{"compound": "Y2ZnSb4 (yttrium zinc antimonide)", "space_group": "#115", "system": "neutral Zn on the Sb site (Zn_{Sb}) (site 2 of 3), 28-atom supercell, referenced to the pure elements", "method": "PET-OMAD-S (machine-learned potential)", "E_form [eV]": 0.57}
{"compound": "intermetallic Ca2MgAu", "space_group": "#123", "system": "neutral Ca vacancy (V_{Ca}), 32-atom supercell, referenced to the pure elements", "method": "PET-OMAD-S (machine-learned potential)", "E_form [eV]": 1.46}
{"compound": "Ac4SiGeI4", "space_group": "#10", "method": "rev-vdW-DF2", "ρ [g cm⁻³]": 6.191, "average distance from each atom to its closest neighbor [Å]": 3.271, "lattice constant a [Å]": 8.005, "b lattice parameter [Å]": 4.630, "unit-cell parameter c [Å]": 11.29, "lattice angle β of the conventional cell [deg]": 103.6}
{"compound": "SrInN (strontium indium nitride)", "space_group": "#129", "system": "(1 0 0) surface plane, 3.8 Å thick", "method": "r²SCAN", "surface formation energy [J/m2]": 0.69}
{"compound": "Mg2GeO4(0 1 0) surface", "space_group": "#55", "system": "9.0 Å thick", "method": "GGA-PBEsol", "surface formation energy [J/m2]": 1.34}
{"compound": "MoTiS2Se2", "space_group": "#156", "system": "Br replacing S (Br_{S}) (next to 3 Ti), 1 out of 8", "method": "r²SCAN", "electronic DOS in a window of about ±0.4 eV centered on the Fermi energy [states/eV per atom]": 0.314}
{"compound": "Zr5Se4 (zirconium selenide)", "space_group": "#87", "method": "MACE-MPA-0 (machine-learned potential)", "shear modulus (VRH average) [GPa]": 40.43, "VRH Young's modulus [GPa]": 104.7, "C11 [GPa]": 127.8, "C12 [GPa]": 62.45, "C13 [GPa]": 57.46, "C33 [GPa]": 156.4}
{"compound": "intermetallic Ta3Cu2AuZn6", "space_group": "#65", "method": "SevenNet-0 (machine-learned potential)", "remark": "doubtful: it relaxed to a cell whose proportions differ from the given one's by over 8%", "largest normal-mode wavenumber at the simulation cell's Brillouin-zone center [1/cm]": 210.2, "TaCuZn2–TaAuZn2 mixing energy (P4/mmm endmembers as reference) [meV/atom]": -3.614}
{"compound": "Ca5MgGa2", "space_group": "Fmmm", "method": "r2SCAN+rVV10+SOC", "electronic DOS in a window of about ±0.4 eV centered on the Fermi energy [states/eV per atom]": 0.828}
{"compound": "Sc4Ru3Ga", "space_group": "R-3m", "system": "(10-10) surface, 5.2 Å film", "method": "HSEsol", "theoretical energy gap [eV]": 0.00}
{"compound": "ScNi4As2", "space_group": "P42/mnm", "system": "Zr substituting for Sc, 1 in 4", "method": "r²SCAN", "substitution energy E_sub [eV]": 0.28}
{"compound": "Zr2Hf2S5Te3", "system": "2D sheet", "method": "r2SCAN+rVV10", "electronic DOS in a window of about ±0.4 eV centered on the Fermi energy [states/eV per atom]": 0.135}